formula & case & theory & remark & initial-state In 1s binding energy relative to the average for indium in the defect-free film [eV] & ΔE_B(In 1s, initial state) with respect to the same site in the defect-free cell [eV] \\
\hline
low-density amorphous InGaZnO₄ (5.24 g/cm³) & In atom (bonded to 6 O; to 5 O without the defect; 2.45 Å from the defect) at interstitial H (charge +1; as a hydroxyl; nearest metals In at 2.4 Å, In at 2.6 Å, Ga at 2.9 Å, Ga at 3.0 Å and Zn at 3.2 Å) & r²SCAN & not checked against measurements; a learned potential made the glass; without the cell's charged background, about 0.2 eV higher per unit of positive charge; with the core hole its sign may differ & 0.09 & 0.18 \\